[HSE] Ac4N2O2BrCl (space group C222) (remark: doubtful: it includes the strain energy of another functional's geometry): E_mix (ref. Ac2NOBr and Ac2NOCl, both I-4m2) = 1.020 meV per atom